Within hybrid DFT (HSE06), Al₃B₂Sb₅ in I-4m2 is found to have a calculated Eg of 0.74 eV.
Within rev-vdW-DF2, Pd5SnTe2 in I4/mmm (+1% biaxial strain in the (001) plane) is found to have a calculated Eg of 0.00 eV.
Within HSE06+D3, C₂H₆Hg in P2₁/c is found to have a calculated Eg of 5.34 eV.
Within hybrid DFT (HSE06), LaZr2Si in Cmcm is found to have a calculated Eg of 0.00 eV.